- InGaZnO$_4$ (amorphous, quench rate = 3 K/ps), Zn atom (neighbours O at 1.89, 1.92, 1.95 and 2.08 Å; nearest metal Ga at 3.15 Å; 2.8 Å from the defect) at interstitial H (charge 0; as H on metal; nearest metals Zn at 1.7 Å, Ga at 2.1 Å, Zn at 2.8 Å, Ga at 3.2 Å and In at 3.4 Å): LAK on r²SCAN geometries (remark: a learned potential made the glass; this form is never the stable one in HSE06) integrated s spin density within the atom's PAW sphere -0.001 electrons, p-orbital spin population in the atom's PAW sphere -0.001 electrons, d-orbital spin population in the atom's PAW sphere 0.001 electrons
- zinc-blende ZnSe (space group F-43m): HSE06 (as a correction to r²SCAN forces) cell parameter a 5.701 Å; vs measured: a = 5.668 Å (300 K)
- amorphous indium gallium zinc oxide with an atomic ratio of In:Ga:Zn = 1:3:6, random atom, no defects introduced: LAK ΔSCF on r²SCAN geometries (remark: not checked against measurements; a learned potential made the glass) O 1s core-level binding energy shift relative to the O average in the defect-free film (maximum over 32 sites) 0.82 eV, O 1s XPS BE shift variability between sites (1 SD, n = 32) 0.43 eV, O 1s core-level binding energy shift relative to the O average in the defect-free film, averaged over the 4 sites bonded to 2 Ga and 1 Zn 0.38 eV, O 1s core-level binding energy shift relative to the O average in the defect-free film, averaged over the 3 sites bonded to 1 Ga and 2 Zn -0.16 eV, O 1s core-level binding energy shift relative to the O average in the defect-free film, averaged over the 5 sites bonded to 1 Ga and 3 Zn 0.05 eV, average O 1s chemical shift for oxygen bonded to 1 In, 1 Ga and 2 Zn (6 sites, relative to the mean oxygen binding energy in the defect-free film) 0.03 eV
- α-cristobalite SiO$_2$(101) with a surface F concentration of 4.9 × 10¹⁴ atoms/cm², etch step (*O)3SiF + CH3F(g) → (*O)2SiF2 + *OCH3 (CH3F breaking the Si-O back bond), 1.63 nm² supercell: r²SCAN+rVV10 (remark: charges from the smooth valence density) q$_{Bader}$(TS) summed over the atoms from the gas -0.10 e, total Bader charge of the gas-derived atoms in the adsorbed product state -0.22 e